With DFT-HSE06, we obtain for neutral V_Br in AsBr6Cs2Na in #225 (30 atoms/cell) a calculated gap between filled and empty levels of 1.718 eV, a net spin moment of the cell of 1 μB and a largest spin moment on one atom of 0.532 μB. With DFT-PBEsol, we obtain for As3Bi2Ga12In6Sb13 in #8 (closely spaced impurity pair) a calculated gap between filled and empty levels of 0.000 eV. With DFT-HSE06, we obtain for neutral Pb_Se (site 4 of 4) in MgPb2Se3 in #164 (48 atoms/cell) (remark: doubtful: the moment doesn't fit the electron count, so bands are partly filled on this k-mesh) a calculated gap between filled and empty levels of 0.000 eV, a net spin moment of the cell of 2.498 μB and a largest spin moment on one atom of 0.563 μB. Calculations on Pt substituting for Li (site 3 of 3) in Li3TaO4 in P2/c (1 in 12) with DFT-HSE06 yield a calculated gap between filled and empty levels of 2.328 eV, a net spin moment of the cell of 1 μB and a largest spin moment on one atom of 0.660 μB. With AM05, we obtain for neutral V_Mo in GeLa2MoO8 in #82 (48 atoms/cell) a calculated gap between filled and empty levels of 0.000 eV. Calculations on InTe in #140 with DFT-HSE06 yield a calculated gap between filled and empty levels of 0.000 eV. Calculations on Fe substituting for Li (3-fold site) in Li2O in Pnma (1 in 16) with DFT-HSE06 yield a calculated gap between filled and empty levels of 2.792 eV, a net spin moment of the cell of 3 μB and a largest spin moment on one atom of 2.651 μB. With DFT (LDA), we obtain for Ga_Pb (site 2 of 7) in Pb7S3Se3Te in #1 (1 out of 14) a calculated gap between filled and empty levels of 0.000 eV. With DFT-HSE06, we obtain for neutral V_Ga (next to 4 Sb) in AsGa2In5Sb6 in #8 (42 atoms/cell) (remark: doubtful: a hybrid seldom loses a moment, so this one has probably kept a false state from its start) a calculated gap between filled and empty levels of 0.000 eV, a net spin moment of the cell of 0.000 μB and a largest spin moment on one atom of 0.000 μB. Calculations on Ta substituting for In in wurtzite InAs in P63mc (12.5% Ta) with HISS yield a calculated gap between filled and empty levels of 0.402 eV, a net spin moment of the cell of 2 μB and a largest spin moment on one atom of 1.228 μB. Calculations on Ga_Cd (site 4 of 4) in Cd4HgSeTe4 in #8 (1 out of 12) with DFT (LDA) yield a calculated gap between filled and empty levels of 0.000 eV. Calculations on Sb_Mg (12-fold site) in B7Mg in #12 (1 out of 8) with DFT-PBEsol yield a calculated gap between filled and empty levels of 0.000 eV. Calculations on a neutral P vacancy (site 4 of 5) in In6Al2P5Sb3 in Pm (32-atom cell) with DFT-HSE06 yield a calculated gap between filled and empty levels of 0.000 eV. Calculations on Si_Te in tetradymite-type Sb2SeTe2 in #166 (1 out of 14) with r²SCAN+D3(BJ) (remark: doubtful: the k-points may have missed a band edge, or a crossing of bands) yield a calculated gap between filled and empty levels of 0.080 eV. With DFT-PBEsol, we obtain for Zn_Tl in KSe3Tl in #36 (1 out of 8) a calculated gap between filled and empty levels of 0.000 eV. Calculations on Sb_Ge in orthorhombic CuGeO3 (12.5% Sb substitution) with r²SCAN50 (remark: not the ground state) yield a calculated gap between filled and empty levels of 3.494 eV, a net spin moment of the cell of 7 μB and a largest spin moment on one atom of 0.870 μB.